| Formula | Symmetry | Functional | Result |
|---|---|---|---|
| CuC2O4·3H2O | Pcca | r2SCAN+rVV10 | energy offset ΔE to the next same-spin valence band 0.00 eV |
| Rh5Ir4Cu | P4/mmm | r2SCAN meta-GGA | L* value 91; a* -1; b* value 2; chroma C* 2 |
| CoNi9Cu2 | P4/mmm | r2SCAN meta-GGA | Fermi-level DOS projected onto Co 3d orbitals (per eV per Co atom) 1.16; Fermi-level DOS projected onto Ni 3d orbitals (per eV per Ni atom) 0.83; Fermi-level DOS projected onto Cu 3d orbitals (per eV per Cu atom) 0.27 |
| SnSbSe | R-3m | HSE06 hybrid DFT | computed smallest valence-to-conduction band separation at the same k-point 0.22 eV; computed band gap in the presence of spin-orbit coupling 0.10 eV; computed smallest direct gap including spin–orbit coupling (SOC) 0.10 eV |
| CrB-type YGe | - | r2SCAN meta-GGA | elastic constant C<sub>44</sub> 38.1 GPa; elastic constant C<sub>55</sub> 97.0 GPa; elastic constant C<sub>66</sub> 55.0 GPa |
| Ni<sub>3</sub>Rh<sub>4</sub>Ge | I4/mmm | r2SCAN meta-GGA | E<sub>f</sub> -0.1 eV per atom |
| UPdGa5 | P4/mmm | r2SCAN meta-GGA | Ga 4s PDOS per atom integrated over occupied states 1.0; centroid of the occupied Ga 4s PDOS (E<sub>F</sub> = 0) -6.41 eV; Ga 4p PDOS per atom integrated over occupied states 1.8; centroid of the occupied Ga 4p PDOS (E<sub>F</sub> = 0) -3.45 eV |
| Ba<sub>2</sub>DyPaS<sub>6</sub> | P2<sub>1</sub>/c | r2SCAN+rVV10 | valence-band separation E<sub>v1</sub> − E<sub>v2</sub> 0.00 eV |
| MnInBr<sub>3</sub> | Pnma | r2SCAN+U+rVV10 | Bader volume averaged over Mn sites 12.3 Å^3; Bader volume averaged over In sites 28.9 Å^3; Bader volume averaged over Br sites 33.4 Å^3 |
| CoPt<sub>3</sub>Te<sub>8</sub> | C2/m | r2SCAN+rVV10 | average Co Bader charge 0.16 e; average Pt Bader charge -0.46 e; average Te Bader charge 0.15 e |
| PdCu<sub>2</sub>Au | Pmmn | r2SCAN meta-GGA | unscreened Drude plasma frequency ħω_p 6.79 eV; unscreened plasma energy (minimum over polarisation directions) 6.29 eV; plasmonic figure of merit −ε′/ε″ at 633 nm 0.62; solar absorptivity of the opaque material 31 %; light transmittance τ<sub>v</sub> of a 10 nm layer 30 %; spectral width of the hyperbolic regime 0.00 eV |
| NH<sub>4</sub>Gd(C<sub>2</sub>O<sub>4</sub>)<sub>2</sub>·H<sub>2</sub>O | P2/c | r2SCAN+rVV10 shifted to the HSE06 gap | zero-frequency electronic refractive index 1.62; clamped-ion dielectric permittivity ε(∞) 2.61; RI at 589 nm 1.64; zero-frequency electronic birefringence Δn(0) 0.101; birefringence at a wavelength of 589 nm 0.110; ν<sub>d</sub> 49 |